First-principles data

Ca3GeH2 (space group Cmcm) was studied in r2SCAN, where its net magnetic moment equals 0.00 μB/atom.

SrMg4Ag2 (space group I4/mmm) was studied in r2SCAN, where its net magnetic moment equals 0.00 μB/atom.

KGe3AsP2 (space group Pmc21) was studied in r²SCAN+rVV10, where its net magnetic moment equals 0.00 μB/atom.

GdCd5 (space group Cmmm) was studied in r2SCAN, where its net magnetic moment equals 0.00 μB/atom.

NiOsSb4 (space group C2/m) was studied in r²SCAN+rVV10, where its net magnetic moment equals 0.00 μB/atom.

Ca2Ru3O8 (space group C2/m) was studied in r2SCAN, where its net magnetic moment equals 0.00 μB/atom.

Within r2SCAN, LiCuZrTe3 (space group C2/m) is found to have a net magnetic moment of 0.00 μB/atom.

Within r2SCAN, HfMoAl (space group Amm2) is found to have a net magnetic moment of 0.00 μB/atom.